r2SCAN on r2SCAN+rVV10 geometries predicts that an F atom (bonded to Hf of the surface; F-surface Hf 2.01 Å) of reacted NF3 (split into NO (with O from the slab, with no bond to the surface) and 3 × F (on Hf)) on surface-fluorinated monoclinic HfO2(001) bearing 7.6 bridging fluorine atoms per square nanometer (coverage 0.95 per nm²) (remark: one of several forms of this termination; the surface is metastable, as it has a lower form; other products may be lower) has a ground-state Bader charge of F of -0.67 e, a final-state Bader charge of F, including the core-hole charge of 0.01 e and an adsorbate Bader electron gain in the core-hole state (overstates charge transfer) of 0.33. r2SCAN+rVV10//rev-vdW-DF2 predicts that the elementary step CH3N(CH3)CH2CH2N(CH2)CH2* → CH3N(CH3)CH2CH2NCH2* + CH2* on CoSi2(110) with mixed Co/Si termination (remark: the same calculation in rev-vdW-DF2 missed its lab check) has an E_TS − E_IS, with the adsorbed reactant as initial state of 0.62 eV. HSE06 on r2SCAN geometries gives an O atom (bonded to 4 Zn at 1.95 to 2.01 Å) in amorphous Ga-Zn-O with Ga:Zn = 1:2 (defect-free, quenched sample 6) (remark: such values missed their lab check; a learned potential made the glass) a ¹⁷O quadrupolar coupling constant C_Q of 2.93 MHz. DD-r2SCAN gives the Sb_La defect in hexagonal La2O3 (net spin 0 μB at charge +2 and 1 μB at charge +1, in a metastable form at charge +2) (remark: one charge is never the lowest (negative U); from an extrapolated curve; such barriers missed their lab check, and real ones can be far lower) a classical thermal barrier for electron capture from the 1D configuration-coordinate model, starting charge state +2 of 0.55 eV. binary-encounter-Bethe (BEB) theory on G0W0 levels//ωB97X-D3(BJ) gives gaseous Sn(SH)4 (name: tetrakis(sulfanyl)tin) (remark: not checked against measurements) a Maxwellian-averaged ionization rate coefficient at an electron temperature of 2 eV of 7.7e-16 m³/s, a Maxwellian-averaged ionization rate coefficient at an electron temperature of 3 eV of 6e-15 m³/s, a Maxwellian-averaged ionization rate coefficient at an electron temperature of 5 eV of 3.6e-14 m³/s and a Maxwellian-averaged ionization rate coefficient at an electron temperature of 10 eV of 1.7e-13 m³/s. r²SCAN predicts that Mn grain-boundary diffusion in fcc Ir along the Σ5 (310)[001] symmetric tilt boundary (remark: this method missed its lab check; may depend on the cell's width) has a diffusion barrier of the Mn interstitial or interstitialcy along [001] of 1.14 eV. PBEsol on rescaled r2SCAN geometries gives (111) cleavage of Al2MgO4 (Fd-3m) (spinel structure, cut between atomic planes 0.58 Å apart, with Mg outermost on one side and Al on the other) (remark: not checked against measurements) a maximum traction under rigid separation (estimated at the r2SCAN peak-traction opening) of 45.8 GPa. HSE06 on r2SCAN geometries gives an O atom (bonded to 2 In, 1 Ga and 1 Zn at 2.04 to 2.24 Å) in amorphous In-Ga-Zn oxide (In:Ga:Zn = 1:3:6) (defect-free, quenched sample 6) (remark: such values missed their lab check; a learned potential made the glass) a ¹⁷O quadrupolar coupling constant C_Q of 2.61 MHz. GGA-PBEsol predicts that an ordered alloy with Rh on 1 of 16 Ru sites in Ru (P63/mmc) (neutral Ru15Rh cell of symmetry P-6m2) has an average cell edge a reduced to the host unit cell of 2.691 Å and an average c-axis length normalized to the host unit cell of 4.250 Å. r2SCAN-D4//ωB97X-D3(BJ) gives the protonolysis reaction SiBr2I2(g) + HI(g) → SiBrI3(g) + HBr(g) (remark: the same calculation in ωB97M-V missed its lab check on activation energies) a ΔH‡ (298 K, singlet path, vs. separated reactants) of 152.7 kJ mol⁻¹. r2SCAN+rVV10 predicts that the polar Pca2₁ phase of Hf0.5Zr0.5O2 with 3.12 cat.% Sr and compensating vacancies on 1.56% of O sites ((111) film at +1% biaxial strain, one quasi-random Zr16Hf15SrO63 cell, uniform polarization reversal with the polar and spacer layers swapping roles) (remark: not checked against measurements) has a polarisation switching barrier of 53.6 meV per formula unit, an energy of the switched state relative to the initial state, with the dopant sites unchanged of 16.0 meV per formula unit, a half the switched polarization along c of 47.4 μC cm⁻² and an out-of-plane P_s of 27.2 μC cm⁻². LDA gives Sc/Nb-substituted BaTiO3 in the perovskite structure (1 Ti-site Sc and 1 Ti-site Nb per 8 f.u.) (lowest arrangement found, stress-free, space group Cm, pseudocubic axes a ≤ b ≤ c) (remark: the same calculation in PBEsol on the r2SCAN+rVV10 structure missed its lab check) an electronic contribution to the permittivity along a of 5.98, an ε_∞ along b of 5.98 and an ε_∞ (E ∥ c) of 5.76. LAK ΔSCF on r2SCAN geometries predicts that an In atom (neighbours O at 2.05, 2.11, 2.13, 2.13 and 2.64 Å; nearest metal In at 3.21 Å; 2.4 Å from the defect) at an O vacancy (charge +2; the missing O was bonded to 2 In, 1 Ga and 1 Zn; nearest metals In at 2.4 Å, In at 2.5 Å, Ga at 2.6 Å, Zn at 2.9 Å and Zn at 3.0 Å) in amorphous In-Ga-Zn oxide (In:Ga:Zn = 3:2:1) (remark: not checked against measurements; a learned potential made the glass; without the cell's charged background, about 0.2 eV higher per unit of positive charge) has an In 3d BE shift vs. mean In BE of the defect-free film of 0.42 eV. HISS gives a Si vacancy near the relaxed Si0.25Ge0.75(001)/SiO2 interface (1.0 Å into the Si0.25Ge0.75 from interface 1, at a site bonded to 1 Ge + 1 O + 2 Si, Fermi level at the VBM of Si0.25Ge0.75, against Si) (remark: one site in one model; a nearby site is lower; a lower state of another sort isn't counted; includes a wider rearrangement of the stack; its rebonding leaves an atom further out short of a bond; not checked against measurements) a defect formation energy in charge state 0 of 2.96 eV. r²SCAN predicts that the Nb_Zr defect in ZrSi2 (Cmcm) (rich limits set by the pure elements or spontaneous vacancies, ignoring other compounds) (remark: not checked against measurements) has a Nb impurity formation energy in the Zr-rich limit, referenced to bulk Nb of 0.60 eV and a Nb impurity formation energy in the Si-rich limit, referenced to bulk Nb of -0.98 eV. RPBE gives a lone Cu ad-atom on V(110) (remark: the same calculation in r2SCAN+rVV10 missed its lab check on barriers; the slab's magnetism may be an artefact) a lowest hopping diffusion barrier of 0.191 eV. rev-vdW-DF2//r2SCAN+rVV10 gives the reaction Mn(THF)* + THF(g) → Mn(THF)2* at a top Mn atom (originally bonded to 5 Cl) on (10-14) MnCl2 surface (1.58 nm² cell) (remark: not checked against measurements; a state may be metastable) an energy change on ligand uptake of -0.43 eV. HSE gives a-In-Sn-O (In:Sn = 1:1) containing an H_i defect (Fermi level at the conduction band minimum, against ½H2) (remark: a learned potential made the glass; not checked against measurements; some of its traps are shallow in r2SCAN, and may ionise in a larger cell) a σ of the defect formation energy E^f over all sampled sites for q = -1 of 0.36 eV. rev-vdW-DF2 gives the band of the antisymmetric deformation of CH3 bonded to Al (2 modes per cell) at the reacting site after the step AlMe2* → AlMe* + Me* (earlier: AlMe3 monomer dissociates at its bond to Me) on bare a-InGaZnO4 (1.2 nm² cell) (remark: such values missed their lab check in r2SCAN+rVV10; one small patch, and a learned potential made the glass; the product may have lower forms) an intensity-weighted ⟨ν̃_harm⟩ of 1401 1/cm. PBEsol on r2SCAN geometries gives Cr on Ni's site in Ni3Si (Pm-3m) (rich limits set by the pure elements or spontaneous vacancies, ignoring other compounds) (remark: not checked against measurements) a Cr impurity formation energy in the Ni-rich limit, referenced to bulk Cr of 1.05 eV and a Cr impurity formation energy in the Si-rich limit, referenced to bulk Cr of 0.35 eV. rev-vdW-DF2 gives the reaction Al(CH3)2* + RuCl2(CO)3* → Al(CH3)2Cl* + RuCl(CO)3* on Al/Ru-terminated RuAl(110) (remark: this method puts whole depositions too far uphill) a reaction energy for separately adsorbed reactants and products of -0.67 eV. PBE0-D3(BJ) on r2SCAN+rVV10 geometries predicts that the reaction Si-Si + HBr → Si-Br + H-Si of one molecule with one Si-Si bond in SiOₓ (amorphous, x = 1.75, cell formula Si40O70) (lowest found in a search over such bonds) (remark: the same calculation in r2SCAN+rVV10 missed its lab check on reaction energies; the glass is a bond-switching model) has a reaction energy relative to the gas-phase molecule and the pristine glass (negative = exothermic) of -0.87 eV. HSE06 on r2SCAN geometries gives an O atom (bonded to 2 In and 1 Ga at 1.84 to 2.25 Å) in a-InGaZnO (In:Ga:Zn = 1:3:2) (defect-free, quenched sample 8) (remark: such values missed their lab check; a learned potential made the glass) a ¹⁷O quadrupolar coupling constant C_Q of 5.42 MHz. r2SCAN-D4//ωB97X-D3(BJ) gives the gas-phase dissociation CoCp(py) → Co(py) + Cp (py: pyridine) (remark: not checked against measurements) a BDE(0 K) of 3.79 eV. r2SCAN ΔSCF on r2SCAN+rVV10 geometries predicts that a C atom (bonded to 3 H and N; one of 8 alike) of intact adsorbed Hf(NMe2)4 on hydroxylated anatase TiO2(001) surface (4.7 terminal OH/nm²) (coverage 0.78 per nm²) (remark: not checked against measurements; the real surface's full reconstruction is left out; at best metastable, as a reacted form is lower) has a C 1s CLS referenced to C bonded to 3 H and N in free Hf(NMe2)4, average of 8 like atoms of -0.08 eV, a ΔBE_initial(C 1s) vs. C bonded to 3 H and N in gas-phase Hf(NMe2)4, 8-atom mean of 0.97 eV and a screening contribution to the C 1s CLS relative to gas-phase TDMAHf (C bonded to 3 H and N, averaged over 8 such atoms) of -1.05 eV. PBEsol on r2SCAN geometries predicts that the recoil ejection of Co from the surface of bare Co(0001) (kick along the outward normal to the Co atom, which has 9 Co-Co bonds to the surface and is outermost, 0.63 nm² cell at 0 K) (remark: the same calculation in r2SCAN missed its lab check on differences between elements' cohesive energies) has a ΔE for removal of neutral Co to infinity (all atoms frozen) of 7.31 eV. r2SCAN+rVV10 gives a free-standing (111) slab of polar orthorhombic (Pca21) ZrO2 with 6 cation layers (polar axis c, with 1 × (OH⁻ added on the positive face and H⁺ added on the negative face), doped with 2 N for O and 1 O vacancy per 46 Å² cell, dopants in the outermost cation layer at the polarization's positive face) (remark: not checked against measurements; includes a lasting rearrangement of the host) a mean bond-vector displacement upon doping in cation plane 1, counted from the positive polarization face of 0.40 Å, a mean bond-vector displacement upon doping in cation plane 2, counted from the positive polarization face of 0.08 Å, a mean bond-vector displacement upon doping in cation plane 3, counted from the positive polarization face of 0.02 Å, a mean bond-vector displacement upon doping in cation plane 4, counted from the positive polarization face of 0.01 Å, a mean bond-vector displacement upon doping in cation plane 5, counted from the positive polarization face of 0.00 Å and a mean bond-vector displacement upon doping in cation plane 6, counted from the positive polarization face of 0.00 Å. PBEsol on HSE06 geometries predicts that a nearest-neighbor S_Si–S_Si pair in diamond cubic Si (Fd-3m) (charge +1, spin 1/2, about D3d symmetry, nucleus: Si with 4 Si at 2.35 to 2.37 Å, 3.8 Å from the atom with the most spin, mean of 12 alike) (remark: probably depends on the cell's size; sensitive to the k-mesh; the isotropic part lacks core polarization) has a ²⁹Si isotropic hf coupling (A_xx + A_yy + A_zz)/3 of -11.3 MHz and an anisotropic part b of the silicon-29 hyperfine interaction (where A∥ = a + 2b) of -0.46 MHz. r²SCAN predicts that an O vacancy near the interface of Hf0.5Zr0.5O2/SiO2 on Si(001) (1.1 Å into the amorphous Hf0.5Zr0.5O2 from interface 2, the first interface of SiO2 with Hf0.5Zr0.5O2, at a site bonded to 1 Hf + 2 Zr) (remark: one site in one model; shallow levels aren't counted; a lower structure may be missing) has a thermodynamically stable charge state with the Fermi level at the Si valence band maximum of 2 e and a stable charge state at the Si CBM of 0.00 e. r2SCAN ΔSCF predicts that a nearest-neighbor Mg_Si–P_Si pair in 4H-SiC (4H polytype, charge -1, on the Si site with 4 C at 1.88 to 1.89 Å, atom: C with 1 P at 1.73 Å, 2 Si at 1.85 to 1.86 Å and 1 Mg at 2.11 Å, 1.7 Å from the defect) (remark: such values missed their lab check) has a C 1s BE shift referenced to the same crystallographic site in the pristine host of -0.76 eV, a ΔE_B(C 1s) relative to the perfect-crystal C site average of -0.78 eV, an initial-state C 1s binding-energy shift with respect to the corresponding site in the pristine crystal of -0.75 eV and a final-state contribution to the C 1s core-level shift relative to the same site in the perfect crystal of -0.01 eV. r2SCAN on r2SCAN+rVV10 geometries predicts that 2H-MoTe2 (P63/mmc) with a substitutional O_Te density of 2.6×10²⁰ cm⁻³ (1% of the Te sublattice) (bulk layered crystal, periodic array of neutral dopants, at the undoped r2SCAN+rVV10 lattice, no spin-orbit coupling) (remark: not checked against measurements) has a dopant scattering strength for electrons 0.00 eV from the band edge at scattering vector 0.71 Å⁻¹, as rms matrix element times cell volume of 38 eV Å³. rev-vdW-DF2 predicts that the acetylacetonate species AlH(acac) adsorbed on the (111) face of platinum (acac: acetylacetonate) (remark: a pose with a barely broken bond is lower; some starts fell apart, so it may be short-lived) has a shortest Al-Pt distance (adsorbate Al, surface Pt) of 2.44 Å, a shortest C-Pt distance (adsorbate C, surface Pt) of 2.18 Å, a longest carbon-carbon bond length in the adsorbate of 1.52 Å, a maximum Al–O bond distance in the adsorbate of 1.86 Å, a maximum C–O bond distance in the adsorbate of 1.34 Å and a length of the Al–H bond in the adsorbed state of 1.58 Å.